1.4×10²¹ cm⁻³ Se-doped GaAlAs2 (P-4m2 host, As-site dopant fraction 6.25%), neutral dopants arranged periodically in an ordered alloy, fixed undoped r2SCAN cell, without spin-orbit interaction | LAK on r²SCAN geometries (remark: not checked against measurements) | ΔEV on doping (host-core aligned): -0.127 eV | retained spectral weight at the valence band maximum (VBM): 97 % | selenium character of the valence band edge: 2.8 % | EC(doped) − EC(undoped) with the host cores aligned: -0.118 eV | retained spectral weight at the conduction band minimum (CBM): 98 % | fraction of the conduction band edge state on selenium: 3.0 %
CdTe (F-43m) with P on 3.12% of the Te sites (4.5×10²⁰ cm⁻³), periodic array of neutral dopants, at the undoped r2SCAN+rVV10 lattice, no spin-orbit coupling | r²SCAN (remark: not checked against measurements) | ΔEV on doping (host-core aligned): 0.049 eV | retained spectral weight at the valence band maximum (VBM): 97 % | phosphorus character of the valence band edge: 3.8 % | EC(doped) − EC(undoped) with the host cores aligned: 0.020 eV | retained spectral weight at the conduction band minimum (CBM): 100 % | fraction of the conduction band edge state on phosphorus: 1.7 %